Within RPBE on rescaled r²SCAN geometries, the substitutional-interstitial Mg-B pair (Mg on the Cu site) in Cu (Fm-3m) (108-site cell, d_pair = 2.27 Å, 4 host neighbors in common, CN(B–Cu) = 5) (remark: not checked against measurements; the lone B has another site of nearly the same energy) is found to have an E_b (positive if bound) of -0.234 eV.